DFT results

C10H8N2Te2 [P21/c] by HSE06+D3(BJ) => calculated band-gap energy 3.20 eV